formula	symmetry	functional	N(E) within ~0.2 eV of EF [states/eV per atom]
rhombohedral Al3 As1 B1 Sb3	#160	PBEsol	0.030